Computed values

r2SCAN run on LaCuMnSe3 (P2_1/m), (101) surface plane, Se termination above Mn finished: filled surface states above valence top = 0.38 eV, tensile surface stress averaged over directions = -0.6 N/m